Simulation summary

a rhombohedral HLaO(11-20) slab (#166) (10.0 Å film) was studied in optB86b-vdW (remark: doubtful: it includes the strain energy of another functional's geometry), where its surface formation energy equals 1.0 J/m².
The (100) surface of YHf2Zr3N6 (C2/m) (6.9 Å film) was studied in SevenNet-l3i5 (machine-learned potential), where its surface formation energy equals 1.4 J/m².